r2SCAN+rVV10 gives Nb grown pseudomorphically on Pd(111) an ε2 (ε1 ≥ ε2, tensile positive), principal misfit strain vs its own bcc (110) of -16.5 %, a major principal misfit strain vs its own bcc (110) (positive = tensile) of 2.3 % and an equi-biaxial in-plane strain referenced to volume-matched fcc (111) (positive = tensile) of -6.3 %.